Calculated properties

Within r2SCAN+rVV10, a surface Co atom (bonded to 9 Co, and to S of the adsorbate; 0.1 Å above the adsorbate-free surface's top heavy atom; one of 3 alike) beside reacted EtSH (split into C2H5S (on Co) and H (on Co)) on adsorbate-free Co(0001) (coverage = 1.19/nm2) (remark: other products may be lower) is found to have a shortest Co–Co bond length of 2.40 Å, a maximum Co–Co bond length of 2.59 Å and a Co–S(ads) bond length of 2.19 Å.